Simulation summary

Q: What does PBE+D3(BJ) give for orthorhombic calcium fluoride (remark: doubtful: it includes the strain energy of another functional's geometry)?
A: The formation energy per atom is -3.96 eV/atom.
Experiment gives CaF2 (Fm-3m) a formation enthalpy of -290.3 kcal/mol.